DFT results

Al₇Zr₄B [#187]
functional: DFT (r2SCAN)
remark: doubtful: the cell and its end members may not have kept one structure
enthalpy of mixing ΔH_mix from the P6/mmm end members ZrB₂ and ZrAl₂: 155.9 meV/atom

Nb2Pt [I4/mcm], +1.6% biaxial strain in the (001) plane
functional: PET-MAD-S 1.6 (machine-learned potential)
elastic strain energy: 11.29 meV/atom
direction-averaged in-plane stress σ_ip (positive for tension): 6.463 GPa

YRbS₂ [#166], at p = 0.5 GPa
functional: DFT (LDA)
calculated direct gap E_g,dir: 2.721 eV

Lu6In2O [Fm-3m]
functional: PET-OMAD-S (machine-learned potential)
mean atomic volume: 22 Å³ per atom

ordered Cs₀.₅K₀.₅NaTe [#99]
functional: DFT-PBEsol
formation energy from the elements: -1.0 eV/atom

SbOBr (antimonyl bromide) [#129]
functional: r2SCAN+D3(BJ)
formation energy from the elements: -1.2 eV/atom

Sr2HfS4 [Pbam], +0.5% uniaxial strain along [010]
functional: GW (G0W0@HSE06)
calculated direct gap E_g,dir: 2.956 eV

BaRbCO₃F [#187]
functional: DFT-PBEsol
mean atomic volume: 19 Å³ per atom

Ga₂Au₂ScY [#164]
functional: HSE03
DOS within ~0.2 eV of E_F: 0.306 states/eV per atom

FeK₂GeTe₄ [#121], uniaxial strain ε = -1% along [001]
functional: M06-SX
total magnetic moment per atom: 0.5 Bohr magnetons per atom

CdAl2SeTe3 [P1], +3% uniaxial strain along [010], other dimensions held
functional: vdW-DF-cx
calculated direct gap E_g,dir: 1.518 eV

Zn₃Pd₂NiSc₆ [#65]
functional: DFT (r2SCAN)
formation energy from the elements: -0.6 eV/atom

CuPdBa₂ [#160]
functional: DFT (LDA)
remark: doubtful: it includes the strain energy of another functional's geometry
formation energy from the elements: -0.2 eV/atom

Ag₂GeS₂Te [#36]
functional: hybrid DFT (HSE06)
calculated band gap: 1.4 eV

GaNiAu₂ [#123]
functional: hybrid DFT (HSE06)
mean atomic volume: 15 Å³ per atom

ZnScGaSe2STe [P1]
functional: MS1
mean atomic volume: 28 Å³ per atom

YInSi2O7 [C2]
functional: HSE06+BSE
real part of the complex refractive index at 589 nm with excitonic effects: 1.880

PdNb₃ [#223]
functional: DFT (LDA)
formation energy from the elements: -0.2 eV/atom

Al₄NSb₃ [#121], uniaxial strain ε = +1.5% along [110]
functional: HSE03+SOC
calculated direct gap E_g,dir: 0.622 eV
elastic strain energy: 1.645 meV/atom
uniaxial stress (tension positive): 1.524 GPa

Hf₂CAs [#160]
functional: mBEEF
formation energy from the elements: -1.0 eV/atom

AuPt2Zn [P4/mmm]
functional: revTPSS
DOS within ~0.2 eV of E_F: 0.735 states/eV per atom
avg. Fermi velocity v_F: 4.269 10⁵ m/s

ordered Rb₁.₅K₀.₅O [#115]
functional: hybrid DFT (HSE06)
calculated direct gap E_g,dir: 2.729 eV
harmonic mean of the directional hole effective masses: 3.284 m₀

ScAlN2 [P-4m2], at 6 GPa
functional: PET-MAD-S 1.6 (machine-learned potential)
direction-averaged lattice contribution to the thermal conductivity at 300 K: 95.03 W m-1 K-1
κ_ph(300 K) perpendicular to the c axis: 108.7 W m-1 K-1
lattice thermal conductivity parallel to c (300 K): 67.76 W m-1 K-1
mean phonon thermal conductivity κ_ph at 300 K, excluding phonon-isotope scattering: 95.11 W m-1 K-1

NiPtMoTa [#47]
functional: PET-OMat-S (machine-learned potential)
shear modulus (VRH average): 94.62 GPa
Hill-averaged Young's modulus: 249.6 GPa
Poisson's ratio (Hill): 0.319
polycrystalline longitudinal sound velocity: 4.902 km/s
isotropic aggregate V_S: 2.528 km/s
elastic Debye temperature θ_D: 342.6 K